Calculated properties

Calculations on monoclinic Cl2CsFHg(010) in P2_1/m, #11 (9.0 Å film) with GGA-PBEsol yield an average distance from each atom to its closest neighbor of 2.421 Å, a z_max − z_min of the slab's atomic positions of 7.489 Å and a smallest interatomic separation of 2.053 Å.
Calculations on orthorhombic SeTe(001) in P2_12_12_1, #19 (11.2 Å film) with GGA-PBEsol yield an average distance from each atom to its closest neighbor of 2.555 Å, a z_max − z_min of the slab's atomic positions of 9.668 Å and a smallest interatomic separation of 2.522 Å.
Calculations on tetragonal CaIn7Ir2(100) in I4/mmm, #139 (4.6 Å film) with r²SCAN yield an average distance from each atom to its closest neighbor of 2.738 Å, a z_max − z_min of the slab's atomic positions of 2.979 Å and a smallest interatomic separation of 2.590 Å.
Calculations on a freestanding sheet of trigonal Br6Li2Th in P-31m, #162 (2 layers) with r2SCAN+D3(BJ) yield an average distance from each atom to its closest neighbor of 2.771 Å, a thickness d from the bottommost to the topmost atom of 9.493 Å and a mean interlayer d-spacing of 6.366 Å.